{"compound": "ScMgZn2", "space_group": "Fm-3m", "method": "r2SCAN", "Tc using a Morel–Anderson pseudopotential μ* of 0.10 [K]": 0.00, "Tc using a Morel–Anderson pseudopotential μ* of 0.16 [K]": 0.00}
{"compound": "Ta4NbW", "space_group": "P4/mmm", "method": "r2SCAN", "Tc using a Morel–Anderson pseudopotential μ* of 0.10 [K]": 6.8, "Tc using a Morel–Anderson pseudopotential μ* of 0.16 [K]": 3.9}
{"compound": "Rh5Ga6", "space_group": "Immm", "method": "r2SCAN", "Tc using a Morel–Anderson pseudopotential μ* of 0.10 [K]": 0.10, "Tc using a Morel–Anderson pseudopotential μ* of 0.16 [K]": 0.00}
{"compound": "YIrSi3", "space_group": "I4mm", "method": "r2SCAN", "Tc using a Morel–Anderson pseudopotential μ* of 0.10 [K]": 0.95, "Tc using a Morel–Anderson pseudopotential μ* of 0.16 [K]": 0.14}
{"compound": "Rh3Zn2Sn", "space_group": "P-3m1", "method": "r2SCAN", "Tc using a Morel–Anderson pseudopotential μ* of 0.10 [K]": 0.00, "Tc using a Morel–Anderson pseudopotential μ* of 0.16 [K]": 0.00}
{"compound": "PtAuAl4", "space_group": "P4/mmm", "method": "PBEsol + spin-orbit coupling", "Tc using a Morel–Anderson pseudopotential μ* of 0.10 [K]": 0.40, "Tc using a Morel–Anderson pseudopotential μ* of 0.16 [K]": 0.00}
{"compound": "CdI2-type TiTe2", "method": "PBEsol + spin-orbit coupling", "Tc using a Morel–Anderson pseudopotential μ* of 0.10 [K]": 0.35, "Tc using a Morel–Anderson pseudopotential μ* of 0.16 [K]": 0.00}
{"compound": "IrAl3", "space_group": "P63/mmc", "method": "r2SCAN", "Tc using a Morel–Anderson pseudopotential μ* of 0.10 [K]": 3.1, "Tc using a Morel–Anderson pseudopotential μ* of 0.16 [K]": 1.3}
{"compound": "LiCu2P2", "space_group": "I4/mmm", "method": "r2SCAN", "Tc using a Morel–Anderson pseudopotential μ* of 0.10 [K]": 0.00, "Tc using a Morel–Anderson pseudopotential μ* of 0.16 [K]": 0.00}
{"compound": "TiNiIrZn", "space_group": "I-4m2", "method": "r2SCAN", "Tc using a Morel–Anderson pseudopotential μ* of 0.10 [K]": 0.00, "Tc using a Morel–Anderson pseudopotential μ* of 0.16 [K]": 0.00}
{"compound": "Sc3Ge2", "space_group": "P4/mbm", "method": "r2SCAN", "Tc using a Morel–Anderson pseudopotential μ* of 0.10 [K]": 2.4, "Tc using a Morel–Anderson pseudopotential μ* of 0.16 [K]": 0.70}
{"compound": "Ti2CdC MAX phase", "method": "r2SCAN", "Tc using a Morel–Anderson pseudopotential μ* of 0.10 [K]": 0.00, "Tc using a Morel–Anderson pseudopotential μ* of 0.16 [K]": 0.00}
{"compound": "Y3Sc2Cu3", "space_group": "Immm", "method": "r2SCAN", "Tc using a Morel–Anderson pseudopotential μ* of 0.10 [K]": 1.9, "Tc using a Morel–Anderson pseudopotential μ* of 0.16 [K]": 0.60}
{"compound": "tetragonal WSi2", "space_group": "I4/mmm", "method": "PBEsol + spin-orbit coupling", "Tc using a Morel–Anderson pseudopotential μ* of 0.10 [K]": 0.00, "Tc using a Morel–Anderson pseudopotential μ* of 0.16 [K]": 0.00}
{"compound": "Ti3CSe", "space_group": "Cmcm", "method": "r2SCAN", "Tc using a Morel–Anderson pseudopotential μ* of 0.10 [K]": 0.53, "Tc using a Morel–Anderson pseudopotential μ* of 0.16 [K]": 0.00}
{"compound": "Ta2Te3", "space_group": "C2/m", "method": "PBEsol + spin-orbit coupling", "Tc using a Morel–Anderson pseudopotential μ* of 0.10 [K]": 0.67, "Tc using a Morel–Anderson pseudopotential μ* of 0.16 [K]": 0.12}
{"compound": "B1 YSb", "method": "PBEsol + spin-orbit coupling", "Tc using a Morel–Anderson pseudopotential μ* of 0.10 [K]": 0.00, "Tc using a Morel–Anderson pseudopotential μ* of 0.16 [K]": 0.00}
{"compound": "Ca3Cu4Zn4", "space_group": "I-43m", "method": "r2SCAN", "Tc using a Morel–Anderson pseudopotential μ* of 0.10 [K]": 0.00, "Tc using a Morel–Anderson pseudopotential μ* of 0.16 [K]": 0.00}
{"compound": "Pt3Te2", "space_group": "R32", "method": "r2SCAN", "Tc using a Morel–Anderson pseudopotential μ* of 0.10 [K]": 0.00, "Tc using a Morel–Anderson pseudopotential μ* of 0.16 [K]": 0.00}
{"compound": "Co3SnGe2", "space_group": "P6/mmm", "method": "PBEsol + spin-orbit coupling", "Tc using a Morel–Anderson pseudopotential μ* of 0.10 [K]": 0.00, "Tc using a Morel–Anderson pseudopotential μ* of 0.16 [K]": 0.00}
{"compound": "Zr4Rh7Ge6", "space_group": "Im-3m", "method": "r2SCAN", "Tc using a Morel–Anderson pseudopotential μ* of 0.10 [K]": 0.28, "Tc using a Morel–Anderson pseudopotential μ* of 0.16 [K]": 0.00}
{"compound": "half-Heusler MgCuSn", "method": "r2SCAN", "Tc using a Morel–Anderson pseudopotential μ* of 0.10 [K]": 0.00, "Tc using a Morel–Anderson pseudopotential μ* of 0.16 [K]": 0.00}
{"compound": "D022 HfAl3", "space_group": "I4/mmm", "method": "PBEsol + spin-orbit coupling", "Tc using a Morel–Anderson pseudopotential μ* of 0.10 [K]": 0.00, "Tc using a Morel–Anderson pseudopotential μ* of 0.16 [K]": 0.00}
{"compound": "rock-salt ZrN", "method": "r2SCAN", "Tc using a Morel–Anderson pseudopotential μ* of 0.10 [K]": 17, "Tc using a Morel–Anderson pseudopotential μ* of 0.16 [K]": 10}
{"compound": "Hf2V3Ir", "space_group": "R-3m", "method": "PBEsol + spin-orbit coupling", "Tc using a Morel–Anderson pseudopotential μ* of 0.10 [K]": 0.00, "Tc using a Morel–Anderson pseudopotential μ* of 0.16 [K]": 0.00}
{"compound": "Y2CoAl4Ge2", "space_group": "I4/mmm", "method": "r2SCAN", "Tc using a Morel–Anderson pseudopotential μ* of 0.10 [K]": 0.00, "Tc using a Morel–Anderson pseudopotential μ* of 0.16 [K]": 0.00}
{"compound": "LaPd6Si4", "space_group": "P-6m2", "method": "r2SCAN", "Tc using a Morel–Anderson pseudopotential μ* of 0.10 [K]": 0.41, "Tc using a Morel–Anderson pseudopotential μ* of 0.16 [K]": 0.00}
{"compound": "LaMg2Sb2", "space_group": "P-3m1", "method": "PBEsol + spin-orbit coupling", "Tc using a Morel–Anderson pseudopotential μ* of 0.10 [K]": 0.15, "Tc using a Morel–Anderson pseudopotential μ* of 0.16 [K]": 0.00}
{"compound": "Sc2PtAuGe2", "space_group": "P3m1", "method": "r2SCAN", "Tc using a Morel–Anderson pseudopotential μ* of 0.10 [K]": 0.00, "Tc using a Morel–Anderson pseudopotential μ* of 0.16 [K]": 0.00}
{"compound": "BaPt", "space_group": "P63/mmc", "method": "r2SCAN", "Tc using a Morel–Anderson pseudopotential μ* of 0.10 [K]": 0.00, "Tc using a Morel–Anderson pseudopotential μ* of 0.16 [K]": 0.00}
{"compound": "La2Cu2In", "space_group": "P4/mbm", "method": "r2SCAN", "Tc using a Morel–Anderson pseudopotential μ* of 0.10 [K]": 2.8, "Tc using a Morel–Anderson pseudopotential μ* of 0.16 [K]": 1.4}
{"compound": "Mg2Ni3P", "space_group": "R-3m", "method": "r2SCAN", "Tc using a Morel–Anderson pseudopotential μ* of 0.10 [K]": 0.34, "Tc using a Morel–Anderson pseudopotential μ* of 0.16 [K]": 0.00}